We ran r2SCAN+rVV10 on Li2SrCaBr6 [R3] and found that its number of 4p electrons per bromine atom in filled states is 5.8 and its Br 4p-band center vs. VBM (occupied states) is -1.15 eV.
When Fe3Pt12Ga [P4/mmm] is calculated with DFT-r2SCAN, the number of 4p electrons per gallium atom in filled states is 2.2 and the occupied Ga 4p band center relative to the Fermi level is -5.02 eV.
When SnSi23 [Pm-3n] is calculated with DFT-r2SCAN, the number of 5s electrons per tin atom in filled states is 1.8, the occupied Sn 5s band center relative to the Fermi level is -6.24 eV, the number of 5p electrons per tin atom in filled states is 1.9, the occupied Sn 5p band center relative to the Fermi level is -3.66 eV, the number of 3p electrons per silicon atom in filled states is 2.8 and the occupied Si 3p band center relative to the Fermi level is -3.94 eV.
We ran r2SCAN+rVV10 on CaBi5 [Cmmm] and found that its number of 6s electrons per bismuth atom in filled states is 1.9, its occupied Bi 6s band center relative to the Fermi level is -10.90 eV, its number of 6p electrons per bismuth atom in filled states is 3.3 and its occupied Bi 6p band center relative to the Fermi level is -2.68 eV.
We ran r2SCAN+U on La2FeInO6 [P21/c] and found that its number of 5s electrons per indium atom in filled states is 0.5, its In 5s-band center vs. VBM (occupied states) is -5.52 eV, its number of 5p electrons per indium atom in filled states is 0.7, its In 5p-band center vs. VBM (occupied states) is -3.53 eV, its number of 2p electrons per oxygen atom in filled states is 4.9 and its O 2p-band center vs. VBM (occupied states) is -2.34 eV.
We ran DFT-r2SCAN on ScW2 [Fd-3m] and found that its number of 3d electrons per scandium atom in filled states is 1.8, its occupied Sc 3d band center relative to the Fermi level is -1.24 eV, its number of 5d electrons per tungsten atom in filled states is 5.1 and its occupied W 5d band center relative to the Fermi level is -2.03 eV.
We ran r2SCAN+U+rVV10 on CsPbCo2Br8 [R-3] and found that its number of 5p electrons per cesium atom in filled states is 6.0, its occupied Cs 5p band center relative to the Fermi level is -6.78 eV, its number of 6s electrons per lead atom in filled states is 1.8, its occupied Pb 6s band center relative to the Fermi level is -7.02 eV, its number of 6p electrons per lead atom in filled states is 1.5 and its number of 3d electrons per cobalt atom in filled states is 7.3.
We ran DFT-r2SCAN on Sr2CuGaO3S [P4/nmm] and found that its number of 2p electrons per oxygen atom in filled states is 5.2, its O 2p-band center vs. VBM (occupied states) is -3.56 eV, its number of 3p electrons per sulfur atom in filled states is 5.1 and its S 3p-band center vs. VBM (occupied states) is -3.86 eV.
We ran r2SCAN+rVV10 on Rb2Pb3Cl8 [C2/m] and found that its number of 4p electrons per rubidium atom in filled states is 6.0, its Rb 4p-band center vs. VBM (occupied states) is -8.90 eV, its number of 6s electrons per lead atom in filled states is 2.0, its Pb 6s-band center vs. VBM (occupied states) is -5.67 eV, its number of 6p electrons per lead atom in filled states is 1.2 and its number of 3p electrons per chlorine atom in filled states is 5.6.
We ran DFT-r2SCAN on Sc3Te [P21/m] and found that its number of 3d electrons per scandium atom in filled states is 1.9, its occupied Sc 3d band center relative to the Fermi level is -1.16 eV, its number of 5s electrons per tellurium atom in filled states is 1.7, its occupied Te 5s band center relative to the Fermi level is -12.63 eV, its number of 5p electrons per tellurium atom in filled states is 4.6 and its occupied Te 5p band center relative to the Fermi level is -4.44 eV.
We ran DFT-r2SCAN on BaSc2Ge3O10 [P21/m] and found that its number of 4p electrons per germanium atom in filled states is 1.0, its Ge 4p-band center vs. VBM (occupied states) is -3.74 eV, its number of 2p electrons per oxygen atom in filled states is 5.1 and its O 2p-band center vs. VBM (occupied states) is -2.02 eV.
We ran r2SCAN+rVV10 on C10H4AgN2S8 [Pnnm] and found that its number of 4d electrons per silver atom in filled states is 9.7, its occupied Ag 4d band center relative to the Fermi level is -3.52 eV, its number of 2p electrons per carbon atom in filled states is 2.6, its occupied C 2p band center relative to the Fermi level is -6.06 eV, its number of 2p electrons per nitrogen atom in filled states is 3.6 and its occupied N 2p band center relative to the Fermi level is -3.72 eV.
We ran DFT-r2SCAN on Sc2ZrPd3 [P4/mmm] and found that its number of 3d electrons per scandium atom in filled states is 1.7, its occupied Sc 3d band center relative to the Fermi level is -2.50 eV, its number of 4d electrons per zirconium atom in filled states is 3.0, its occupied Zr 4d band center relative to the Fermi level is -2.16 eV, its number of 4d electrons per palladium atom in filled states is 9.3 and its occupied Pd 4d band center relative to the Fermi level is -3.71 eV.
We ran DFT-r2SCAN on Ir2CoGa [Fm-3m] and found that its number of 4p electrons per gallium atom in filled states is 2.4 and its occupied Ga 4p band center relative to the Fermi level is -4.63 eV.
When C10H12Co2N2O10 [P21/c] is calculated with r2SCAN+rVV10, the number of 2p electrons per nitrogen atom in filled states is 3.2, the N 2p-band center vs. VBM (occupied states) is -5.47 eV, the number of 1s electrons per hydrogen atom in filled states is 0.5, the H 1s-band center vs. VBM (occupied states) is -7.06 eV, the number of 3d electrons per cobalt atom in filled states is 7.2 and the Co 3d-band center vs. VBM (occupied states) is -1.85 eV.
We ran r2SCAN+rVV10 on Zn3Ga2Te6 [C2] and found that its number of 3d electrons per zinc atom in filled states is 10, its Zn 3d-band center vs. VBM (occupied states) is -7.07 eV, its number of 4s electrons per gallium atom in filled states is 1.2, its Ga 4s-band center vs. VBM (occupied states) is -7.21 eV, its number of 4p electrons per gallium atom in filled states is 1.9 and its number of 5s electrons per tellurium atom in filled states is 1.8.
When Mg6PdSn [P4/mmm] is calculated with DFT-r2SCAN, the number of 4d electrons per palladium atom in filled states is 9.7, the occupied Pd 4d band center relative to the Fermi level is -3.16 eV, the number of 5s electrons per tin atom in filled states is 1.8, the occupied Sn 5s band center relative to the Fermi level is -7.53 eV, the number of 5p electrons per tin atom in filled states is 4.2 and the occupied Sn 5p band center relative to the Fermi level is -2.77 eV.
When Mg4NbPt5 [P4/mmm] is calculated with DFT-r2SCAN, the number of 4d electrons per niobium atom in filled states is 4.2, the occupied Nb 4d band center relative to the Fermi level is -2.67 eV, the number of 5d electrons per platinum atom in filled states is 9.3 and the occupied Pt 5d band center relative to the Fermi level is -3.49 eV.
We ran DFT-r2SCAN on Cu2TiSe3 [C2/m] and found that its number of 3d electrons per copper atom in filled states is 9.7, its Cu 3d-band center vs. VBM (occupied states) is -2.63 eV, its number of 3d electrons per titanium atom in filled states is 2.7, its Ti 3d-band center vs. VBM (occupied states) is -2.65 eV, its number of 4p electrons per selenium atom in filled states is 4.7 and its Se 4p-band center vs. VBM (occupied states) is -3.50 eV.
We ran r2SCAN+rVV10 on C10H17N3O4 [P21] and found that its number of 2p electrons per carbon atom in filled states is 2.6, its C 2p-band center vs. VBM (occupied states) is -4.83 eV, its number of 1s electrons per hydrogen atom in filled states is 0.6, its H 1s-band center vs. VBM (occupied states) is -5.44 eV, its number of 2p electrons per oxygen atom in filled states is 4.8 and its O 2p-band center vs. VBM (occupied states) is -2.98 eV.
When NbVMo2 [Pmma] is calculated with DFT-r2SCAN, the number of 4d electrons per niobium atom in filled states is 4.2, the occupied Nb 4d band center relative to the Fermi level is -2.22 eV, the number of 3d electrons per vanadium atom in filled states is 3.8, the occupied V 3d band center relative to the Fermi level is -1.57 eV, the number of 4d electrons per molybdenum atom in filled states is 5.3 and the occupied Mo 4d band center relative to the Fermi level is -2.10 eV.
When Ni7ZnP2 [I4/mmm] is calculated with DFT-r2SCAN, the number of 3d electrons per nickel atom in filled states is 8.9, the occupied Ni 3d band center relative to the Fermi level is -2.16 eV, the number of 3d electrons per zinc atom in filled states is 10, the occupied Zn 3d band center relative to the Fermi level is -7.04 eV, the number of 3p electrons per phosphorus atom in filled states is 3.9 and the occupied P 3p band center relative to the Fermi level is -5.83 eV.
When BaMoO3(SeO3) [P21/c] is calculated with DFT-r2SCAN, the number of 2p electrons per oxygen atom in filled states is 4.9 and the O 2p-band center vs. VBM (occupied states) is -2.34 eV.
When Au2InGaTe4 [I-4] is calculated with r2SCAN+rVV10, the number of 5d electrons per gold atom in filled states is 9.8, the occupied Au 5d band center relative to the Fermi level is -4.07 eV, the number of 5s electrons per indium atom in filled states is 1.2, the occupied In 5s band center relative to the Fermi level is -6.49 eV, the number of 5p electrons per indium atom in filled states is 1.7 and the number of 4s electrons per gallium atom in filled states is 1.2.